Q: What does r²SCAN give for sodium substituting for beryllium in alpha-beryllium oxide?
A: The unpaired electrons (charge 0) is 1 and the unpaired electrons (charge -1) is 0.0.

Q: What does harmonic transition-state theory on rev-vdW-DF2 give for the dissociation of adsorbed NH₃ into adsorbed NH₂ and H on Rh(211) with 1.7 preadsorbed Cp ligands per nm² (1.78 nm² surface supercell) (remark: this method missed its lab check on clean surfaces' barriers; the search may have missed a lower arrangement of the layer)?
A: The log10 of the forward rate constant in s⁻¹ (200 °C) is 5.0, the log10 of the forward rate constant in s⁻¹ (300 °C) is 6.2, the log10 of the forward rate constant in s⁻¹ (400 °C) is 7.1 and the log10 of the backward rate constant in s⁻¹ (300 °C, per site at unit coverages) is 1.7.

Task: estimate the RPBE on r²SCAN+rVV10 geometries result for one Ta atom on free-standing monolayer h-BN with a single B vacancy, at 2% biaxial tension (remark: the same calculation in r2SCAN+rVV10 missed its lab check).
Answer: binding energy (at its deepest site, against the free atom, positive if bound) 10.87 eV, energy relative to the free atom (at the transition state for passing through) -10.06 eV, energy relative to an adatom on the pristine sheet (at its deepest site) -10.72 eV and energy relative to an adatom on the pristine sheet (at the transition state for passing through) -9.91 eV

Task: estimate the RPBE result for N GB diffusion in bcc W (along the Σ3(112)[11̄0] STGB) (remark: the same calculation in r2SCAN missed its lab check).
Answer: activation energy including any defect formation (along [1-10]) 1.71 eV, activation energy including any defect formation (along [11-1]) 1.87 eV, activation energy in the easiest direction minus the bulk's 1.03 eV and activation energy in the easiest direction minus the bulk's, plus the segregation energy -0.65 eV

Task: estimate the collision-limit rate theory on PW6B95-D3(BJ)//ωB97X-D3(BJ) result for the gas-phase abstraction SiH(CH3)3 + Br → SiH(CH2)(CH3)2 + HBr (remark: no saddle was found, and the real rate may be far lower; a second search found a slower path, over a saddle).
Answer: log10 of an upper bound on the rate constant in cm³ molecule⁻¹ s⁻¹ (100 °C, high-pressure limit) -15.7, log10 of an upper bound on the rate constant in cm³ molecule⁻¹ s⁻¹ (200 °C, high-pressure limit) -13.8, log10 of an upper bound on the rate constant in cm³ molecule⁻¹ s⁻¹ (300 °C, high-pressure limit) -12.6 and log10 of an upper bound on the rate constant in cm³ molecule⁻¹ s⁻¹ (400 °C, high-pressure limit) -11.8

Task: estimate the r²SCAN+rVV10 on r²SCAN geometries result for an additional iridium atom in the amorphous Si₄O₅N₂ matrix (charge state +1, E_F at midgap, averaged over the lowest-energy site of each cell) (remark: not checked against measurements; a learned potential made the glass).
Answer: solution energy (against bulk Ir) 3.66 eV and solution energy (against a free Ir atom) -3.91 eV

Task: estimate the HSE result for CaAu₂ in No. 74 (remark: not checked against measurements).
Answer: ballistic conductance per area (across the (111) plane) 0.527 ×10¹⁵ S/m² and ballistic conductance per area (mean over all planes) 0.495 ×10¹⁵ S/m²

Task: estimate the harmonic transition-state theory on optB88-vdW//rev-vdW-DF2 result for the reaction Sc(Me-amd)2* + H* → Sc(Me-amd)* + HMe-amd* on Sc/Si-terminated ScSi(010) (axes c < a < b) (HMe-amd: N,N'-dimethylacetamidine, Me-amd: N,N'-dimethylacetamidinate) (remark: the same calculation in rev-vdW-DF2 missed its lab check on barriers; the saddle is only one stage's, and another may be higher; DFT didn't follow the whole path).
Answer: log10 of the forward rate constant in s⁻¹ (200 °C, per site at unit coverages) -19.7, log10 of the forward rate constant in s⁻¹ (300 °C, per site at unit coverages) -14.0, log10 of the forward rate constant in s⁻¹ (400 °C, per site at unit coverages) -10.0 and log10 of the backward rate constant in s⁻¹ (300 °C, per site at unit coverages) 10.0

Q: What does r²SCAN+rVV10 give for the reaction Hf-O + CH3OH → Hf-OCH3 + H-O of one molecule with one Hf-O bond in a-HfSiO₄ (for one representative 2.02 Å Hf–O bond, attacked Hf coordinated by 6 O, leaving O by 3 Hf, at 113° and 147° to the breaking bond) (remark: this method missed its lab check on reaction energies; a learned potential made the glass; other bonds change too; the search is unsure in glasses with a metal; the attacked bond doesn't fully break)?
A: The reaction energy (from the free gas and the empty glass, negative if favourable) is 0.42 eV.

Q: What does ωB97M-V/SMD//B3LYP-D4 with no outer waters give for the aqueous conversion of [Ca(C5H7O2)(OH)(H2O)3] (distorted octahedral, singlet, ligand bound by 2 carbonyl O) to [Ca(C5H7O2)(OH)(H2O)4] (capped trigonal prismatic, singlet, ligand bound by 2 carbonyl O) (balanced by liquid water; ligand, in any protonation state: acetylacetonate) (remark: not checked against measurements)?
A: The standard Gibbs energy change at 25 °C is 8.3 kJ/mol.

Task: estimate the PBEsol ΔSCF on r²SCAN+rVV10 geometries result for a Si atom (in Cl3Si; bonded to 3 Cl, and to Ge of the surface) of the adsorbed product of the step Ge-H* + SiCl4 → Ge-SiCl3* + HCl on dimerized Ge(100) (2×1) with a monolayer of H, one on each dimer atom (adsorption density 0.78 nm⁻²) (remark: not checked against measurements; the product may have lower forms).
Answer: core-level Si 2p3/2 binding-energy shift (relative to Si bonded to 4 Cl in gaseous SiCl4) -3.19 eV

Q: What does r²SCAN on r²SCAN+rVV10 geometries give for the reaction Si-O + H2 → Si-H + H-O of one molecule with one Si-O bond in amorphous SiO_x (x = 1.5) in a supercell of composition Si₄₄O₆₆ (at one 1.65 Å bond picked for a low product, with the attacked Si bonded to 2 O and 2 Si, and the leaving O to 2 Si at an angle of 153° to the bond) (remark: not checked against measurements; the glass is a bond-switching model)?
A: The energy of the molecule beside the bond before it reacts (relative to the free gas and the empty glass) is 0.13 eV.

Q: What does r²SCAN give for an In atom (bonded to 4 O; 3.74 Å from the defect) at an O vacancy with one H 2.2 Å away (charge -1; as H on metal; the missing O was bonded to 1 In and 3 Zn; the metals nearest to the vacant site are Zn at 1.5 Å, In at 1.9 Å, Zn at 2.4 Å, Zn at 2.5 Å and Zn at 3.7 Å) in a-InGaZnO (In:Ga:Zn = 2:1:2) (remark: not checked against measurements; a learned potential made the glass; metals trap two of the electrons, and in HSE06 such forms are almost never as stable as charge +1; without the cell's charged background, about 0.2 eV higher per unit of positive charge; with the core hole its sign may differ)?
A: The initial-state In 1s binding-energy shift (relative to its element's mean in the defect-free film) is -0.21 eV and the initial-state In 1s binding-energy shift (relative to the same atom without the defect) is 0.11 eV.

Q: What does r²SCAN give for cleavage on the (0001) plane of MoSi2 in P6222 (C40 structure, cut between atomic planes 2.19 Å apart, with Mo and Si outermost on both sides) (remark: treated as a metal, though r2SCAN gives it a small gap)?
A: The rigid separation energy (at a rigid opening of 0.15 Å) is 0.174 J/m², the rigid separation energy (at a rigid opening of 0.3 Å) is 0.581 J/m², the rigid separation energy (at a rigid opening of 0.45 Å) is 1.092 J/m², the rigid separation energy (at a rigid opening of 0.5 Å) is 1.269 J/m², the rigid separation energy (at a rigid opening of 0.6 Å) is 1.621 J/m² and the rigid separation energy (at a rigid opening of 0.8 Å) is 2.284 J/m².

Task: estimate the HSE06 ΔSCF on r²SCAN geometries result for a phosphorus vacancy defect next to carbon substituting for phosphorus in cubic indium phosphide in No. 216 (charge +2, atom: In with 1 C at 2.17 Å, 2 P at 2.55 Å and 1 In at 3.38 Å, 2.2 Å from the defect) (remark: such values missed their lab check, which had only other elements; one k-point can split like atoms by about 0.3 eV).
Answer: core-level In 3d binding-energy shift (relative to the perfect crystal) 0.77 eV

Q: What does r²SCAN give for C-substituted o-HfO₂ (Pca2₁, polar) with C on 1.56% of anion sites and compensating vacancies on 1.56% of O sites (stress-free Hf₃₂CO₆₂ cell, monodomain, 1 = long axis, 3 = polarization direction with fluorite as the nonpolar reference) (remark: not checked against measurements)?
A: The elastic constant C11 is 370 GPa, the elastic constant C22 is 424 GPa, the elastic constant C33 is 423 GPa, the elastic constant C23 is 138 GPa, the elastic constant C13 is 112 GPa and the elastic constant C12 is 144 GPa.

Q: What does r²SCAN give for an In atom (bonded to 6 O at 2.10 to 2.34 Å) in a-InGaZnO (In:Ga:Zn = 3:2:1) (no defects, quench #4) (remark: such values missed their lab check, which had only other elements; a learned potential made the glass)?
A: The quadrupole coupling C_Q of ¹¹⁵In is 183 MHz and the field-gradient asymmetry η is 0.36.

Q: What does r²SCAN give for ZnSe in F-43m (in shear on (111) along [11-2], other stresses relaxed)?
A: The shortest Zn-Se distance (among the unstrained crystal's neighbours, at the highest stress) is 2.43 Å and the longest Zn-Se distance (among the unstrained crystal's neighbours, at the highest stress) is 2.63 Å.

Q: What does RPBE//rev-vdW-DF2 give for the reaction Pt(CH3)2(cod)(g) + 29 H2O2(g) → Pt(s) + 10 CO2(g) + 38 H2O(g) (cod: 1,5-cyclooctadiene) (remark: this method missed its lab check, putting depositions too far uphill)?
A: The electronic reaction energy is -92.32 eV, the reaction free energy with each gas at 1 bar (200 °C) is -104.72 eV, the reaction free energy with each gas at 1 bar (300 °C) is -107.17 eV and the reaction free energy with each gas at 1 bar (400 °C) is -109.55 eV.

Task: estimate the r²SCAN+rVV10 result for a single chromium adatom on 4H-SiC(0001) bearing one H on each top Si atom (remark: this method missed its lab check on barriers; the search for paths was incomplete; a saddle lies slightly off the traced path).
Answer: hopping diffusion barrier in the easiest direction 0.032 eV

Q: What does PBEsol ΔSCF on r²SCAN+rVV10 geometries give for a surface O atom (bonded to H and Zr, and to Hf of the adsorbate; 0.1 Å below the adsorbate-free surface's top heavy atom; one of 2 alike) beside the adsorbed product of the step O-H* + Hf(NEtMe)4 → O-Hf(NEtMe)3* + HNEtMe on hydroxylated monoclinic (1̄11) ZrO₂ with surface densities of 2.3 × 10¹⁴ cm⁻² terminal OH, 2.3 × 10¹⁴ cm⁻² bridging OH and 2.3 × 10¹⁴ cm⁻² H₂O (adsorption density 0.75 nm⁻²) (remark: its lab check passed, but had no case like this; the product may have lower forms)?
A: The core-level O 1s binding energy (from the vacuum level of the adsorbate-free surface, calibrated to one measured line) is 536.14 eV and the core-level O 1s binding-energy shift (relative to the substrate's own line) is 1.48 eV.

Q: What does optB86b-vdW on r²SCAN geometries give for vacancy-mediated migration of hafnium in dinickel silicide (Ni₂Si) in No. 62 (Ni sublattice, paired with V_Ni, lattice parameters b < a < c) (remark: the same calculation in r2SCAN missed its lab check)?
A: The activation energy of diffusion at a fixed vacancy concentration is 1.46 eV.

Q: What does HSE give for an added F atom (bonded to 2 Al at 1.78 to 1.79 Å with an angle of 152°; 1.2 Å into the amorphous Al2O3 from the interface) at an O vacancy with added 2 F (charge 0; 0.9 Å into the amorphous Al2O3 from the interface) in a stack of amorphous Al2O3 on β-Ga2O3(-201) (remark: one small model of the interface; the glass has partly ordered)?
A: The intrinsic-atomic-orbital (IAO) charge of F (ground state) is -0.49 e.

Q: What does r²SCAN give for iodine substituting for phosphorus in Ga₃AlP₄ in No. 215 (ordered phase of the alloy)?
A: The Bader charge of the I atom (defect charge +2) is -0.52 e and the Bader charge of the I atom (defect charge 0) is -0.59 e.

Q: What does harmonic transition-state theory on RPBE//rev-vdW-DF2 give for the bond-breaking step MoO₂Br₂* → MoO₂Br* + bromine adatom on molybdenum (321) with a preadsorbed CH₃ density of 7.2 nm⁻² (1.11 nm² surface supercell) (remark: the layer rearranges into a higher form than its reference, and a lower one may exist; the search may have missed a lower arrangement of the layer; may be too fast, as any rise to the separated fragments isn't counted; further bonds break past the saddle)?
A: The log10 of the forward rate constant in s⁻¹ (200 °C) is 5.9, the log10 of the forward rate constant in s⁻¹ (300 °C) is 7.1, the log10 of the forward rate constant in s⁻¹ (400 °C) is 8.0 and the log10 of the reaction probability per collision from the gas (300 °C, if the layer doesn't block it) is -5.6.

Q: What does r²SCAN+rVV10 give for a regular Si-N bond near the interface of nitrided SiO2 on the polar faces of 4H-SiC (1.6 Å into the amorphous SiO2 from interface 1, the Si face, (0001), of 4H-SiC against nitrided SiO2, total charge 0, reaction: Si-N + H2 → Si-H + H-N) (remark: one path at one site in one model; may include a change elsewhere in the stack; not checked against measurements)?
A: The energy of the initial state relative to the neutral site alone and H2 in the gas is -0.09 eV, the energy of the transition state relative to the neutral site alone and H2 in the gas is 2.13 eV and the energy of the final state relative to the neutral site alone and H2 in the gas is 0.80 eV.

Task: estimate the r²SCAN molecular dynamics result for the F knock-on in aluminum fluoride (AlF₃) (α-AlF₃, recoil atom with 2 Al neighbours, 176 atoms, 0 K, launched along [0.7 0.3 -1 0.95] at 28° to the nearest bonded neighbour, passing 0.8 Å from the F atom 5.0 Å along the track, one 42.8 eV trajectory).
Answer: kinetic energy of the struck atom (at 2.7 fs) 38.20 eV, kinetic energy of the struck atom (at 4.35 fs) 28.42 eV, kinetic energy of the struck atom (at 6.13 fs) 19.77 eV, kinetic energy of the struck atom (at 9.05 fs) 12.46 eV, kinetic energy of the struck atom (at 13.76 fs) 7.40 eV and kinetic energy of the struck atom (at 20.8 fs) 6.73 eV

Task: estimate the CCSD(T)//ωB97X-D3(BJ) result for the gas-phase protolysis RuO(NH2)2F2 + NH3 → RuO(NH2)3F + HF (remark: the same calculation in ωB97M-V missed its lab check on transition metals' reaction enthalpies).
Answer: reaction enthalpy at 298 K -9.0 kJ/mol

Task: estimate the binary-encounter-Bethe (BEB) theory on G0W0 levels//ωB97X-D3(BJ) result for gaseous CHF2CH2 (name: 2,2-difluoroethyl radical) (remark: not checked against measurements).
Answer: electron-impact ionization rate coefficient (Maxwellian electrons, kT = 2 eV) 6.1e-17 m³/s, electron-impact ionization rate coefficient (Maxwellian electrons, kT = 3 eV) 6.2e-16 m³/s, electron-impact ionization rate coefficient (Maxwellian electrons, kT = 5 eV) 5.2e-15 m³/s and electron-impact ionization rate coefficient (Maxwellian electrons, kT = 10 eV) 3.4e-14 m³/s

Task: estimate the r²SCAN result for an In atom (neighbours O at 2.04, 2.05, 2.10, 2.16 and 2.35 Å; nearest metal In at 3.07 Å; 2.32 Å from the defect) at interstitial H (charge +1; as a hydroxyl; nearest metals In at 2.3 Å, Ga at 2.4 Å, Ga at 2.7 Å, In at 3.0 Å and In at 3.2 Å) in a-InGaO (In:Ga = 2:1) (remark: such values missed their lab check, which had only other elements; a learned potential made the glass).
Answer: quadrupole coupling C_Q of ¹¹⁵In -249 MHz and field-gradient asymmetry η 0.80

Q: What does r²SCAN give for Re substituting for Zr in amorphous Ni₅₀Zr₅₀ (mean of the per-site values) (remark: not checked against measurements; a learned potential made the glass; only 1 site gave a value; sites were chosen for an easy hop of the host's atom)?
A: The barrier to hop into a neighbouring Zr vacancy is 1.04 eV.

Q: What does PBEsol ΔSCF on r²SCAN+rVV10 geometries give for a C atom (in C11H10Co2O5; bonded to H, C and 2 Co) of the adsorbed product of the step CCTBA → CO* + C11H10Co2O5* (CCTBA dissociates at its Co-C bond) on clean α-Al₂O₃(0001) (adsorption density 0.73 nm⁻²) (remark: not checked against measurements; the product may have lower forms)?
A: The core-level C 1s binding-energy shift (relative to C bonded to H, C and 2 Co in gaseous CCTBA) is -1.16 eV.